Computed values

Q: What does r2SCAN give for Y₁₁Si₁₀ (space group I4/mmm, No. 139)?
A: The formation energy is -0.83 eV/atom.